First-principles data

When tungsten disulfide (P6$_{3}$/mmc, no. 194) (ε$_{biax}$ = +3.6% in the (0001) plane) is calculated with DFT-LDA, the energy relative to the unstrained cell is 39.46 meV/atom and the mean in-plane stress, positive in tension is 10.05 GPa.
We ran r2SCAN meta-GGA on H2 K1 O3 P1 Te1 (Cm, no. 8) and found that its electron effective mass is 0.74 electron masses.